Computed values

Formula & Symmetry & Functional & Modulus of rigidity [GPa] & Elastic modulus [GPa] \\
\hline
Zr5In7Ga5Sn3 & F222 & DFT (r2SCAN) & 63 & 155 \\
Nb$_2$Ni$_{14}$Ta$_2$TeTi & I4mm & DFT (r2SCAN) & 72 & 192 \\
CuO$_9$V$_3$ & C2/c & DFT (r2SCAN) & 29 & 70 \\
CoPW & Pnma & r2SCAN+rVV10 & 132 & 346 \\
Ba2FeCu3As4 & P42/mcm & DFT (r2SCAN) & 30 & 78 \\
PtCr2O6 & P42/mnm & DFT (r2SCAN) & 106 & 279 \\
Dy2Co2Sn & Immm & DFT (r2SCAN) & 39 & 102 \\
BaBiO$_3$ (barium bismuth oxide) & P$\bar{1}$ & DFT (r2SCAN) & 41 & 105 \\
Hf$_2$IrMn & Fm$\bar{3}$m & DFT (r2SCAN) & 103 & 263 \\
stannite CZSiS & I$\bar{4}$2m & DFT (r2SCAN) & 39 & 101 \\
Al$_4$Co$_2$Mn & R$\bar{3}$m & DFT (r2SCAN) & 91 & 226 \\
YCu3Al2 & Cmmm & DFT (r2SCAN) & 70 & 175 \\
MoO$_6$TaTh & P2$_1$/c & r2SCAN+rVV10 & 84 & 219 \\
zinc-blende magnesium selenide & F$\bar{4}$3m & r2SCAN+rVV10 & 17 & 46 \\
Al2TeO6 & Pbcn & DFT (r2SCAN) & 144 & 358 \\
hexagonal lanthanum oxysulphide & P$\bar{3}$m1 & DFT (r2SCAN) & 53 & 135 \\